In$_{2}$S$_{3}$ (I4$_{1}$/amd), substitutional arsenic impurity at the sulfur site ($\mathrm{As_{S}}$) (site 1 of 3), 1 in 24 | PBEsol | substitution energy: 2.2 eV
Au$_{2}$Ga$_{2}$Sn (P6$_{3}$/mmc), substitutional aluminum impurity at the gallium site ($\mathrm{Al_{Ga}}$), 1 in 12 | TM (remark: doubtful: it includes the strain energy of another functional's geometry) | substitution energy: -0.1 eV
Hf$_{3}$ZrCN$_{2}$ (R3m), substitutional chlorine impurity at the nitrogen site ($\mathrm{Cl_{N}}$) (next to 6 Hf), 1 in 8 | r2SCAN (remark: doubtful) | substitution energy: 3.6 eV
Mg$_{2}$NiCu$_{3}$ (R$\bar{3}$m), substitutional zinc impurity at the magnesium site ($\mathrm{Zn_{Mg}}$), 1 in 8 | PBEsol | substitution energy: 0.4 eV
LiZrPdAl (F$\bar{4}$3m), substitutional sodium impurity at the lithium site ($\mathrm{Na_{Li}}$), 1 in 8 | HSE06 | substitution energy: 1.7 eV
Ni$_{6}$AgS$_{8}$ (R$\bar{3}$), substitutional bromine impurity at the sulfur site ($\mathrm{Br_{S}}$) (next to 1 Ag and 3 Ni), 1 in 16 | r2SCAN | substitution energy: 0.2 eV
TiHf$_{5}$NbC$_{7}$ (Cm), substitutional boron impurity at the carbon site ($\mathrm{B_{C}}$) (site 2 of 7), 1 in 21 | HSE06 | substitution energy: 0.9 eV
chalcopyrite CdGeAs2 (I-42d), In substituting for Ge, 1 in 8 | MACE-MPA-0+D3(BJ) (machine-learned potential) | substitution energy: 0.0 eV
RhSi$_{3}$As$_{2}$ (P1), substitutional iridium impurity at the rhodium site ($\mathrm{Ir_{Rh}}$) (site 1 of 2), 1 in 6 | r2SCAN+rVV10 | substitution energy: 0.0 eV
hexagonal WSi$_{2}$ (P6$_{2}$22), substitutional strontium impurity at the tungsten site ($\mathrm{Sr_{W}}$), 1 in 9 | r2SCAN | substitution energy: 5.0 eV
CuRhSiS4 (Imma), Pt substituting for Rh, 1 in 4 | r2SCAN+rVV10 | substitution energy: 1.4 eV
Y$_{2}$CuAl$_{3}$ (P3m1), substitutional nickel impurity at the copper site ($\mathrm{Ni_{Cu}}$), 1 in 4 | PET-OMat-S (machine-learned potential) | substitution energy: -0.2 eV
Hg6SSe5 (C2), Sb substituting for Se (site 2 of 3), 1 in 15 | r2SCAN+D3(BJ) | substitution energy: 1.3 eV
Ca$_{2}$Ta$_{2}$O$_{7}$ (C2/m), substitutional vanadium impurity at the tantalum site, 1 in 6 | LDA (remark: doubtful: it includes the strain energy of another functional's geometry) | substitution energy: 1.6 eV
Ge7S2SeTe4 (Cm), Bi substituting for Te (site 4 of 4), 1 in 12 | HSE06 (remark: doubtful: it includes the strain energy of another functional's geometry) | substitution energy: 1.5 eV
BaCa$_{3}$Pd$_{8}$ (P3m1), substitutional yttrium impurity at the calcium site ($\mathrm{Y_{Ca}}$) (next to 4 Ca and 12 Pd), 1 in 9 | OFR2 (remark: doubtful: it includes the strain energy of another functional's geometry) | substitution energy: -0.4 eV
B$_{13}$C$_{2}$ (R$\bar{3}$m), substitutional oxygen impurity at the boron site ($\mathrm{O_{B}}$) (next to 5 B and 1 C), 1 in 52 | HSE06 | substitution energy: -0.5 eV
Mo$_{2}$S$_{2}$SeTe (P$\bar{6}$m2), substitutional bromine impurity at the selenium site ($\mathrm{Br_{Se}}$), 1 in 6 | PET-OMat-S+D3(BJ) (machine-learned potential) | substitution energy: 0.6 eV
B2 VRu (Pm-3m), Hf substituting for V, 1 in 16 | HSE06 (remark: doubtful: it includes the strain energy of another functional's geometry) | substitution energy: -0.6 eV
PdTl$_{2}$ (I4/mcm), substitutional lithium impurity at the palladium site ($\mathrm{Li_{Pd}}$), 1 in 8 | PBEsol | substitution energy: -0.1 eV
Sc$_{2}$InSe (R$\bar{3}$m), substitutional tin impurity at the indium site ($\mathrm{Sn_{In}}$), 1 in 7 | r2SCAN | substitution energy: -0.4 eV
HfCu$_{8}$In$_{3}$ (Cm), substitutional silver impurity at the indium site ($\mathrm{Ag_{In}}$) (next to 12 Cu, 3 Hf and 1 In), 1 in 9 | HSE06 | substitution energy: 0.0 eV
C15 TiCo$_{2}$, substitutional yttrium impurity at the titanium site ($\mathrm{Y_{Ti}}$), 1 in 8 | r2SCAN+SOC | substitution energy: 0.9 eV
MoTe$_{2}$, substitutional aluminum impurity at the molybdenum site ($\mathrm{Al_{Mo}}$) in a sheet, 1 in 12 | r2SCAN | substitution energy: 2.1 eV
Bi$_{3}$TeS$_{2}$ (P$\bar{3}$m1), substitutional phosphorus impurity at the sulfur site ($\mathrm{P_{S}}$) (6-fold site), 1 in 12 | r2SCAN+rVV10 | substitution energy: 1.4 eV
BaMgBiF (P4/nmm), Cl substituting for F, 1 in 8 | PBEsol | substitution energy: 2.4 eV
Cd$_{4}$ZnSeTe$_{4}$ (I$\bar{4}$m2), substitutional indium impurity at the cadmium site ($\mathrm{In_{Cd}}$) (next to 4 Te), 1 in 20 | vdW-DF3-opt2 (remark: doubtful: it includes the strain energy of another functional's geometry) | substitution energy: 0.7 eV
CaPdSn (P31m), substitutional silver impurity at the palladium site ($\mathrm{Ag_{Pd}}$) (next to 6 Ca and 3 Sn), 1 in 9 | SOGGA (remark: doubtful: it includes the strain energy of another functional's geometry) | substitution energy: 0.9 eV
Sc$_{5}$SiS$_{5}$ (C2/m), substitutional lutetium impurity at the scandium site ($\mathrm{Lu_{Sc}}$) (site 1 of 3), 1 in 20 | HSE06 | substitution energy: 0.0 eV
YAlN$_{2}$ (P$\bar{4}$m2), substitutional cadmium impurity at the aluminum site ($\mathrm{Cd_{Al}}$), 1 in 8 | PBEsol | substitution energy: 3.2 eV
CaGe2O5 (P-1), As substituting for O (site 1 of 5), 1 in 20 | HSE06 (remark: doubtful: it includes the strain energy of another functional's geometry) | substitution energy: 6.9 eV
IrBi₃O₇ (#63), S-on-O substitution (S_{O}) (site 2 of 4), site fraction 1/28 | PBEsol | substitution energy: 2.0 eV